Calculated properties

crystal & system & functional & remark & result \\
\hline
α-cristobalite SiO$_2$(101) slab with 4.9 single Si–OH groups per square nanometer of surface & reaction Ta-O-H* + SiCl4 → Ta-O-SiCl3* + HCl (next cycle's ligand exchange; following O-H* + TaCl5 → O-TaCl4* + HCl and then O-TaCl4* + H2O → O-TaCl3(OH)* + HCl and then O-TaCl3(OH)* + H2O → O-TaCl2(OH)2* + HCl and then O-TaCl2(OH)2* + H2O → O-TaCl(OH)3* + HCl and then O-TaCl(OH)3* + H2O → O-Ta(OH)4* + HCl; the grafted Ta is bonded to one O and one OH of the surface), calculated in a cell of 1.63 square nanometers & r²SCAN+rVV10 & - & change in the cell's outward dipole (after the step, with any gaseous product gone, from the surface before the step) -0.18 e Å \\
F-Si(110) surface with each top Si atom singly terminated & etch step (*Si)(*SiF)SiF2 + F2(g) → (*SiF)SiF3 + *SiF (F2 breaking the Si-Si back bond; once the site has reacted with 1 F2), computational cell spanning 1.25 nm² in the surface plane & r²SCAN+rVV10 & - & change in the cell's outward dipole (after the step, with any gaseous product gone, from the surface before the step) -0.10 e Å \\
β-Si$_3$N$_4$(0001) (NH$_2$: 6.0/nm², NH: 6.0/nm²) & reaction N-SiH2(NHtBu)* + H → N-SiH2* + tBuNH2 (ligand's removal by a hydrogen atom; following N-H* + SiH2(NHtBu)2 → N-SiH2(NHtBu)* + tBuNH2; the grafted Si is bonded to one NH of the surface), calculated in a cell of 1.50 square nanometers & r²SCAN+rVV10 & the saddle covers only part of the step & change in the cell's outward dipole (at the transition state, from the surface before the step) -0.58 e Å \\
Ge(111), with one H on each top Ge atom & etch step (*Ge)SiH2Cl + H2O(g) → *GeH + SiH2Cl(OH)(g) (H2O breaking the last Si-Ge back bond), 1.25 nm² cell & r²SCAN+rVV10 & - & change in the cell's outward dipole (at the transition state, from the surface before the step) 0.20 e Å; Hirshfeld charge of the reacting Ge atom (at the transition state) -0.08 e; Hirshfeld charge of the reacting Si atom (at the transition state) 0.37 e; Hirshfeld charge of the reacting O atom (at the transition state) -0.12 e; Hirshfeld charge of the reacting H atom (at the transition state) 0.12 e; change in the cell's outward dipole (after the step, with any gaseous product gone, from the surface before the step) 0.09 e Å \\